Simulation summary

1. 4H-SiC, +1.5% shear strain between [1-100] and [11-20]: TASK electron effective mass m* 0.33 m₀ [experiment: unstrained SiC (4H, P63mc): electron mass 0.36 m_e (conductivity)]
2. InAlO<sub>3</sub> [#161]: SCAN electron effective mass m* 0.31 m₀
3. Ti<sub>2</sub>Au<sub>2</sub>AlIn [#115]: GGA-PBEsol (remark: doubtful) electron effective mass m* 0.57 m₀
4. Pb2Hg3ZnS6 [P3m1]: r²SCAN electron effective mass m* 0.20 m₀
5. dimorphite (As<sub>4</sub>S<sub>3</sub>), +0.5% biaxial strain in the (001) plane: rev-vdW-DF2 electron effective mass m* 0.81 m₀
6. MgHgTe<sub>2</sub> [#31], -1.5% uniaxial strain along [010]: vdW-DF2 electron effective mass m* 0.06 m₀
7. CaCdNb4O12 [C2/m], -1% uniaxial strain along [010]: r²SCAN electron effective mass m* 1.54 m₀
8. HgCdS<sub>2</sub> [#160], on the lattice of HgZnS2: GGA-PBEsol (remark: doubtful: the gap is so narrow that the bands may be inverted) electron effective mass m* 0.04 m₀
9. BaSr<sub>3</sub>SeTe<sub>3</sub> [#38], -1% biaxial strain in the (010) plane: r²SCAN (remark: doubtful) electron effective mass m* 0.37 m₀
10. Al<sub>3</sub>B<sub>3</sub>P<sub>4</sub>As<sub>2</sub> [#156]: HISS electron effective mass m* 0.37 m₀
11. AgCuAl<sub>2</sub>S<sub>4</sub> [#121]: HSE electron effective mass m* 0.25 m₀
12. cubic perovskite LiTaO<sub>3</sub>: LDA (VWN) (remark: doubtful) electron effective mass m* 0.39 m₀
13. FrKMnF<sub>5</sub> [#47]: r2SCAN+rVV10 (remark: doubtful) electron effective mass m* 8.91 m₀
14. PAt<sub>3</sub> [#148]: rev-vdW-DF2 electron effective mass m* 0.24 m₀
15. Na<sub>2</sub>TaVS<sub>4</sub> [#174]: r²SCAN electron effective mass m* 0.64 m₀
16. PbSnZnSe<sub>3</sub> [#156]: TASK electron effective mass m* 0.70 m₀
17. C6H18AlCl3N2 [Pnma, #62], +2% uniaxial deformation along [100]: r2SCAN+D4 electron effective mass m* 1.13 m₀
18. SrTa2O6 [C2/m]: HSE electron effective mass m* 1.10 m₀
19. Cd<sub>2</sub>HgZnS<sub>4</sub> [#160]: GGA-PBEsol electron effective mass m* 0.08 m₀
20. HgZn3S2Se2 [Pmm2]: HSE12s electron effective mass m* 0.14 m₀
21. C<sub>8</sub>H<sub>10</sub>INO [#2]: r2SCAN+D3(BJ) electron effective mass m* 3.08 m₀
22. Sc2AlNbO7 [C2/m], C2/m order with 100% unlike pairs: SCAN electron effective mass m* 1.95 m₀
23. BiInTe<sub>3</sub> [#160]: r2SCAN+D4 electron effective mass m* 0.20 m₀
24. NaNbO3 [Pm-3m]: GGA-PBEsol (remark: doubtful) electron effective mass m* 0.39 m₀
25. IrAsTe [#29]: GGA-PBEsol electron effective mass m* 0.67 m₀
26. GaScN<sub>2</sub> [#164]: HSE electron effective mass m* 0.25 m₀
27. ZrMo<sub>2</sub>S<sub>8</sub> [#164]: rev-vdW-DF2 (remark: doubtful) electron effective mass m* 0.79 m₀
28. HgInTeI [#156], -0.8% biaxial strain in the (0001) plane: r2SCAN+D3(BJ) electron effective mass m* 0.15 m₀
29. Cd5BeS5Te [P3m1]: HSE electron effective mass m* 0.17 m₀
30. Li2BaNb2O7 [I4/mmm]: TPSS electron effective mass m* 0.40 m₀
31. C<sub>7</sub>H<sub>3</sub>ClN<sub>2</sub>O<sub>2</sub> [#2], at 4.5 GPa: rVV10 (remark: doubtful: the cell isn't fully relaxed) electron effective mass m* 5.74 m₀
32. Ga<sub>4</sub>SiC<sub>4</sub> [#186], +1.5% biaxial strain in the (0001) plane: GGA-PBEsol electron effective mass m* 0.26 m₀